compound; space group; system; functional; remark; formation enthalpy [eV]
In3N2As; P6_3mc; neutral As-on-In antisite defect (As_In) (next to 4 N), 36-atom cell, from the pure elements; PBE+D4; doubtful: it includes the strain energy of another functional's geometry; 2.18
L10 NiFe; P4/mmm; neutral B interstitial, 32-atom cell, Fe-rich; DFT-PBEsol; -; 0.55
TiWN2; Pmm2; neutral Ti-on-W antisite defect (Ti_W), 32-atom cell, from the pure elements; MACE-MPA-0 (machine-learned potential); -; -2.28
ZnHgSeTe; R3m; neutral Hg vacancy, 28-atom cell, from the pure elements; DFT-PBE; doubtful; 0.77
ordered Sn0.25Ge0.75O2; Immm; neutral Ge vacancy (V_Ge) (site 2 of 2), 36-atom cell, from the pure elements; DFT-PBE; doubtful: it includes the strain energy of another functional's geometry; 11.10
rutile GeO2; P42/mnm; neutral O vacancy, 24-atom cell, O-rich; RPBE; doubtful: it includes the strain energy of another functional's geometry; 3.74
Ni3IrSi4; Pm; neutral Si-on-Ni antisite (site 1 of 3), 32-atom cell, from the pure elements; PET-OMat-S (machine-learned potential); -; 2.02
Mg4ZnO5; C2/m; neutral O vacancy (next to 4 Mg and 2 Zn), 30-atom cell, from the pure elements; DFT-r2SCAN; -; 6.11